Calculated properties

[PBEsol on HSE06 geometries] w-aluminum nitride, Zn_Al-Vac_N complex, charge -1, spin 1/2, about Cs symmetry, nucleus: Al with 3 N at 1.88 to 1.91 Å, with the most spin (remark: the sign means little, as η is near 1): quadrupole coupling eQVzz/h of ²⁷Al = 6.19 MHz
[r²SCAN on HSE06 geometries] α-alumina [R-3c], Zr_Al-Zr_Al complex, charge +1, spin 1/2, about D3 symmetry, nucleus: Al with 6 O at 1.84 to 1.97 Å, 3.27 Å from the atom with the most spin, mean of 6 alike: quadrupole coupling eQVzz/h of ²⁷Al = 2.29 MHz, net spin on the atom (in its Voronoi cell) = 0.000 electrons